With r²SCAN, we obtain for an O atom (bonded to 1 Ga and 3 Zn; 3.94 Å from the defect) at an O vacancy holding one H (charge +1; as H on metal; the missing O was bonded to 2 Ga and 1 Zn; nearest metals Ga at 1.8 Å, Zn at 1.9 Å, Zn at 2.5 Å, Ga at 3.2 Å and Zn at 3.6 Å) in amorphous Ga-Zn oxide (Ga:Zn = 1:2) (remark: not checked against measurements; a learned potential made the glass; includes a lasting rearrangement of the glass; without the cell's charged background, about 0.2 eV higher per unit of positive charge; with the core hole its sign may differ) an initial-state O 1s core-level shift (CLS) from the mean O binding energy in the defect-free film of 0.48 eV and an initial-state oxygen 1s core-electron binding energy minus that of the same atom without the defect of 0.07 eV.

With r²SCAN, we obtain for an O atom (bonded to 1 In and 2 Ga; 3.02 Å from the defect) at interstitial H (charge -1; as H on metal; nearest metals Ga at 1.5 Å, Ga at 2.2 Å, Ga at 2.8 Å, Ga at 3.1 Å and Ga at 3.7 Å) in amorphous In-Ga oxide (In:Ga = 1:2) (remark: not checked against measurements; a learned potential made the glass; usually not the lowest form at this charge; includes a lasting rearrangement of the glass; without the cell's charged background, about 0.2 eV higher per unit of positive charge; with the core hole its sign may differ) an initial-state O 1s core-level shift (CLS) from the mean O binding energy in the defect-free film of -0.17 eV and an initial-state oxygen 1s core-electron binding energy minus that of the same atom without the defect of -0.28 eV.

Calculations on an O atom (bonded to 1 In and 2 Zn; 3.46 Å from the defect) at an O vacancy (charge 0; the missing O was bonded to 1 Ga and 2 Zn; nearest metals Ga at 1.6 Å, Zn at 1.7 Å, Zn at 1.7 Å, Zn at 3.0 Å and Zn at 3.2 Å) in In-Ga-Zn oxide (amorphous, 5:1:3 metal atomic ratio) with r²SCAN (remark: not checked against measurements; a learned potential made the glass; with the core hole its sign may differ) yield an initial-state O 1s core-level shift (CLS) from the mean O binding energy in the defect-free film of -0.57 eV and an initial-state oxygen 1s core-electron binding energy minus that of the same atom without the defect of 0.01 eV.

With r²SCAN, we obtain for an O atom (bonded to 2 In and 2 Zn; 2.66 Å from the defect) at an O vacancy holding one H (charge -1; as H on metal; the missing O was bonded to 2 In and 2 Zn; nearest metals Zn at 1.8 Å, In at 2.0 Å, Zn at 2.3 Å, In at 2.7 Å and In at 3.7 Å) in amorphous In-Ga-Zn oxide (In:Ga:Zn = 5:1:6) (remark: not checked against measurements; a learned potential made the glass; it may ionize in a larger cell; metals trap two of the electrons, and in HSE06 such forms are almost never as stable as charge +1; without the cell's charged background, about 0.2 eV higher per unit of positive charge; with the core hole its sign may differ) an initial-state O 1s core-level shift (CLS) from the mean O binding energy in the defect-free film of 0.09 eV and an initial-state oxygen 1s core-electron binding energy minus that of the same atom without the defect of 0.15 eV.

With r²SCAN, we obtain for an O atom (bonded to 4 In; 3.08 Å from the defect) at an O vacancy (charge +2; the missing O was bonded to 3 In; nearest metals In at 2.1 Å, In at 2.1 Å, In at 2.3 Å, In at 3.5 Å and In at 3.6 Å) in amorphous In2O3 (remark: not checked against measurements; a learned potential made the glass; includes a lasting rearrangement of the glass; without the cell's charged background, about 0.2 eV higher per unit of positive charge; with the core hole its sign may differ) an initial-state O 1s core-level shift (CLS) from the mean O binding energy in the defect-free film of 0.36 eV and an initial-state oxygen 1s core-electron binding energy minus that of the same atom without the defect of 0.25 eV.

With r²SCAN, we obtain for an O atom (bonded to 2 In and 1 Ga; to 2 In, 1 Ga and 1 Zn without the defect; 3.05 Å from the defect) at interstitial H (charge -1; as a hydroxyl; nearest metals Zn at 2.5 Å, Ga at 2.8 Å, In at 2.9 Å, Zn at 3.0 Å and Ga at 3.1 Å) in a-InGaZnO4 (cooling rate 270 K/ps) (remark: not checked against measurements; a learned potential made the glass; metals trap two of the electrons, and in HSE06 such forms are almost never as stable as charge +1; includes a lasting rearrangement of the glass; without the cell's charged background, about 0.2 eV higher per unit of positive charge; with the core hole its sign may differ) an initial-state O 1s core-level shift (CLS) from the mean O binding energy in the defect-free film of 0.17 eV and an initial-state oxygen 1s core-electron binding energy minus that of the same atom without the defect of -0.21 eV.

Calculations on an O atom (bonded to 1 In, 1 Ga and 1 Zn; 3.56 Å from the defect) at an O vacancy holding one H (charge -1; as H on metal; the missing O was bonded to 2 In, 1 Ga and 1 Zn; nearest metals In at 2.0 Å, In at 2.2 Å, Ga at 2.2 Å, Zn at 2.3 Å and Ga at 3.5 Å) in In-Ga-Zn oxide (amorphous, 1:3:2 metal atomic ratio) with r²SCAN (remark: not checked against measurements; a learned potential made the glass; metals trap two of the electrons, and in HSE06 such forms are almost never as stable as charge +1; without the cell's charged background, about 0.2 eV higher per unit of positive charge; with the core hole its sign may differ) yield an initial-state O 1s core-level shift (CLS) from the mean O binding energy in the defect-free film of -0.29 eV and an initial-state oxygen 1s core-electron binding energy minus that of the same atom without the defect of -0.16 eV.

With r²SCAN, we obtain for an O atom (bonded to 3 Ga; 3.60 Å from the defect) at interstitial H (charge -1; as a hydroxyl; nearest metals Ga at 2.4 Å, In at 2.6 Å, Ga at 2.6 Å, In at 3.0 Å and Zn at 3.1 Å) in In-Ga-Zn oxide (amorphous, 2:3:1 metal atomic ratio) (remark: not checked against measurements; a learned potential made the glass; metals trap two of the electrons, and in HSE06 such forms are almost never as stable as charge +1; without the cell's charged background, about 0.2 eV higher per unit of positive charge; with the core hole its sign may differ) an initial-state O 1s core-level shift (CLS) from the mean O binding energy in the defect-free film of -0.16 eV and an initial-state oxygen 1s core-electron binding energy minus that of the same atom without the defect of -0.12 eV.